Crystal; System; Functional; Remark; Result
Si-doped GaN (P63mc, 2.78% of Ga sites substituted, 1.2×10²¹ cm⁻³); periodic charge-neutral doping, pristine r2SCAN lattice constants; r²SCAN; the same calculation in HSE06 missed its lab check; change from spin-orbit coupling in the optical effective mass (undoped host with as many electrons in rigid bands) 0.0 %
bulk InP (F-43m) in which Sn substitutes for 6.25% of the In (N_Sn = 1.2×10²¹ cm⁻³); neutral dopants in a periodic supercell, undoped r2SCAN+rVV10 lattice parameters; r²SCAN; the same calculation in HSE06 missed its lab check; change from spin-orbit coupling in the optical effective mass (undoped host with as many electrons in rigid bands) 0.0 %
heavily doped Ge (Fd-3m) with P substituting for 1.56% of the host atoms (6.8×10²⁰ cm⁻³); periodic array of neutral dopants, at the undoped r2SCAN lattice, conduction band edge taken at L; r²SCAN; the same calculation in HSE06 missed its lab check; change from spin-orbit coupling in the optical effective mass (undoped host with as many electrons in rigid bands) 0.0 %
arsenic-doped 2H-MoSe2 (P63/mmc) at a doping level of 5.0×10²⁰ atoms/cm³ (1.56% Se-site substitution); bulk layered material, neutral dopants in a periodic supercell, r2SCAN+rVV10 lattice constants of the pristine host; r2SCAN on r2SCAN+rVV10 geometries; the same calculation in HSE06 missed its lab check; change from spin-orbit coupling in the optical effective mass (undoped host with as many holes in rigid bands) 0.0 %